crystal; space group; case; method; remark; result
clean Al(111); -; ordered monolayer of the carboxylic acid C12H24O2 (R-COOH → RCOO* + ½ H2, R = undecyl), areal density 4.15 nm⁻², 2-molecule supercell; BEEF-vdW on rev-vdW-DF2 geometries; "this kind of calculation missed its lab check; such changes were mostly too negative; a thicker slab binds a little more weakly"; change in work function on coating -1.37 eV
Ga on Al's site near the interface of Al2O3 on Al0.25Ga0.75N(0001); -; 4.8 Å into the amorphous Al2O3 from interface 1, the Ga face, (0001), of Al0.25Ga0.75N against Al2O3, at a site bonded to 4 O; TASK; "one site in one model; a metastable level in HSE06; the same calculation in HSE06 missed its lab check"; "transition level above valence band of Al0.25Ga0.75N (0/-1) 3.66 eV; transition level above valence band of Al0.25Ga0.75N (-1/-2) 3.35 eV"
hydroxylated α-cristobalite SiO₂(101) (single silanols, 4.9 OH/nm²); -; "band of the antisymmetric Mo-N stretch of N bonded to two C and Mo (mixed with the symmetric N-C stretch of CH3 bonded to N; rock of CH3 bonded to N; one mode per cell) at the reacting site after the step O-Mo(NMe2)3* → O-MoH(NMe2)2* + MeN=CH2 (earlier: Mo(NMe2)4 binds at O-H and loses NMe2 as HNMe2), 1.6 nm² supercell"; r2SCAN+rVV10; "not checked against measurements; the product may have lower forms"; infrared intensity (per cell, field normal to the surface) 1.1 km/mol
amorphous oxide of In and Zn in the atomic ratio 5:1; -; "H atom (neighbours In at 1.78 Å (which has 4 O), In at 2.29 Å (5 O); nearest O at 2.65 and 2.81 Å) at an O vacancy holding two H (charge +2; as one H on metal and a hydroxyl; the missing O was bonded to 3 In; nearest metals In at 2.0 Å, In at 2.3 Å, In at 2.7 Å, Zn at 2.8 Å and In at 3.5 Å)"; HSE06 on r2SCAN geometries; "such values missed their lab check, which had only other elements; a learned potential made the glass"; "quadrupole coupling C_Q of ²H 0.056 MHz; field-gradient asymmetry η 0.23"
amorphous In-Ga-Zn oxide (In:Ga:Zn = 1:2:1); -; O atom (bonded to 2 In, 1 Ga and 1 Zn at 2.00 to 2.19 Å), defect-free, quenched sample 8; HSE06 on r2SCAN geometries; "such values missed their lab check; a learned potential made the glass"; quadrupole coupling C_Q of ¹⁷O 1.89 MHz
wurtzite GaN; P6₃mc, no. 186; (B_Ga–Gaᵢ) defect complex, charge +1, Cs symmetry, local vibrational mode: the 2nd highest of 2, in a phonon gap; r²SCAN; its lab check passed, but had no case like this; "isotope shift of the harmonic wavenumber (¹⁰B in place of ¹¹B at the defect's B) 5.9 cm-1; isotope shift of the harmonic wavenumber (¹⁵N in place of ¹⁴N at an N 1.27 Å from the defect's B) -8.2 cm-1"
a-InGaZnO₄ at a low density of 4.75 g/cm³; -; "O atom (bonded to 1 In, 1 Ga and 1 Zn; 3.23 Å from the defect) at an O vacancy holding one H (charge +1; as H on metal; the missing O was bonded to 2 In and 1 Ga; nearest metals Ga at 1.7 Å, In at 2.2 Å, In at 2.3 Å, Ga at 3.0 Å and Zn at 3.1 Å)"; LAK on r2SCAN geometries; "such values missed their lab check; a learned potential made the glass"; quadrupole coupling C_Q of ¹⁷O 3.48 MHz
cleavage of the Si–Ge bond by aqueous OH⁻ in the Si(GeH₃)(OH)₂-GeH₃ cluster model of SiGe; -; 1 M etchant, 2 more waters treated explicitly, associative channel; ωB97M-V/C-PCM//B3LYP-D4; "this method missed its lab check; the change with temperature is unreliable; ωB97M-V's barriers for Ge and SiGe are far above those from measured etch rates"; log10 of the Eyring rate per bond in s⁻¹ (80 °C, 1 mol/L of etchant) 5.3
amorphous Ga2O3; -; one N2 molecule, at one cell's lowest site, centred 2.56 Å from the nearest atom of the undisturbed glass, closest contact N to O 2.57 Å, at rest; r2SCAN+rVV10; a learned potential made the glass; "Bader charge of the molecule -0.06 e; bond length in the molecule 1.113 Å; largest displacement of an atom of the glass 0.22 Å; strain energy of the glass 0.09 eV"
bare diamond(100), with symmetric dimers (2×1); -; "surface C atom (bonded to 3 C, and to Cl of the adsorbate; 0.1 Å above the adsorbate-free surface's top heavy atom) beside reacted BCl3 (split into BCl2 (on C) and Cl (on C)), coverage 0.99 per nm²"; HSE06 ΔSCF on r2SCAN+rVV10 geometries; "its lab check passed, but had no case like this; other products may be lower"; "core-level C 1s binding energy (from the vacuum level of the adsorbate-free surface, calibrated to one measured line) 292.05 eV; core-level C 1s binding-energy shift (relative to the substrate's own line) 1.05 eV"
adsorbate-free hexagonal La₂O₃(0001); -; "S atom (in F4S; bonded to 4 F) of reacted SF6 (split into F4S (on La) and 2 × F (on La)), areal coverage of 0.83 per square nanometer"; r2SCAN on r2SCAN+rVV10 geometries; other products may be lower; Bader charge of S (ground state) 2.57 e
gas-phase protolysis MoO2(acac)2 + (CH3)3CNH2 → MoO2((CH3)3CNH)(acac) + Hacac; -; Hacac: acetylacetone (enol), acac: acetylacetonate; ωB97X-D3(BJ); -; "reaction entropy at 298 K and 1 bar 20.2 J/(mol K); zero-point contribution to the reaction enthalpy -0.7 kJ/mol"
Ru(EtCp)2 adsorbed on amorphous Al2O3 with 7.2 F per nm²; -; not dissociated, surface concentration 0.45E14 cm-2; r2SCAN+rVV10; "one small patch, and a learned potential made the glass; the surface is metastable, as it has a lower form"; "net Bader charge on the adsorbate 0.08 e; vacuum level shift on adsorption -0.73 eV"
vacant O site near the interface of orthorhombic-phase HfO₂(100) on amorphous Al₂O₃; -; interface 2, 0.1 Å deep in orthorhombic HfO₂, 1 bonds to Al and 2 to Hf; HSE06; "one site in one model; includes a wider rearrangement of the stack; this method missed its lab check"; effective correlation energy U (charge -1) -0.19 eV
amorphous In-Ga-Zn oxide (In:Ga:Zn = 1:1:4); -; "O atom (bonded to 1 Ga and 2 Zn; 3.57 Å from the defect) at an O vacancy (charge +2; the missing O was bonded to 4 Zn; nearest metals Zn at 1.9 Å, Zn at 2.0 Å, Zn at 2.2 Å, Zn at 2.5 Å and Zn at 3.4 Å)"; HSE06 on r2SCAN geometries; "such values missed their lab check; a learned potential made the glass; includes a lasting rearrangement of the glass"; quadrupole coupling C_Q of ¹⁷O -3.16 MHz
fluorinated anatase TiO2(001), with 4.7 terminal F per nm²; -; recoil ejection of O from the surface, single recoil event of 13.44 eV, O knocked outward at 0° to the surface normal, starting 1.90 Å below the highest atom, 3 O-Ti bonds to the substrate, 1.28 nm² supercell at 0 K; r2SCAN molecular dynamics; -; "kinetic energy of the O along the normal (at 48.29 fs) 1.09 eV; kinetic energy of the O along the normal (at 65.35 fs) 0.58 eV"